r2SCAN predicts that BaZn2In2 (space group I4/mmm) has a reflectance (450 nm) of 57 %, a reflectance (550 nm) of 53 %, a reflectance (633 nm) of 59 % and a reflectance (650 nm) of 59 %.
r2SCAN predicts that BaCaGa (space group C2/m) has a reflectance (450 nm) of 48 %, a reflectance (550 nm) of 51 %, a reflectance (633 nm) of 56 % and a reflectance (650 nm) of 56 %.
r2SCAN gives Ag2SbS3 (space group Immm) a reflectance (450 nm) of 45 %, a reflectance (550 nm) of 34 %, a reflectance (633 nm) of 35 % and a reflectance (650 nm) of 35 %.
r2SCAN predicts that Ba3Pt2Sn4 (space group C2/m) has a reflectance (450 nm) of 44 %, a reflectance (550 nm) of 43 %, a reflectance (633 nm) of 45 % and a reflectance (650 nm) of 45 %.